First-principles data

Task: estimate the r²SCAN result for Ni12Sn3Ge (space group P4/mmm).
Answer: average Bader volume per Ni atom 11.5 Å3, average Bader volume per Sn atom 14.7 Å3 and average Bader volume per Ge atom 12.6 Å3